Computed values

* wz-Zn0.67Mg0.33O with Sc and compensating vacancies on 8.33% and 4.17% of the cation lattice sites, respectively, stress-free, one quasi-random Zn26Mg16Sc4O48 cell: hybrid DFT (HSE06) (remark: the same calculation in r2SCAN+rVV10 missed its lab check) high-frequency relative permittivity ε_∞ perpendicular to c 3.29, ε_∞ parallel to c 3.35
* wurtzite Zn0.67Mg0.33O containing 4.17 at.% beryllium relative to total cations, stress-free, one quasi-random Zn30Mg16Be2O48 cell: DFT (LDA) (remark: the same calculation in r2SCAN+rVV10 missed its lab check) high-frequency relative permittivity ε_∞ perpendicular to c 3.93, ε_∞ parallel to c 4.01
* Ca-Nb co-doped wurtzite GaN with 8.33% Ca and 4.17% Nb on the cation sites, stress-free, one quasi-random Ga42Ca4Nb2N48 cell: DFT (LDA) (remark: the same calculation in r2SCAN+rVV10 missed its lab check) high-frequency relative permittivity ε_∞ perpendicular to c 6.01, ε_∞ parallel to c 6.19